compound & symmetry & functional & remark & energy of mixing ΔE_mix (reference states: LaNbO4 and LuNbO4, both in space group I41/a) [meV per atom] \\
\hline
tetragonal LaLuNb2O8 & I-4 & HSE06 hybrid DFT & doubtful: the cell and its end members may not have kept one structure & 22.10 \\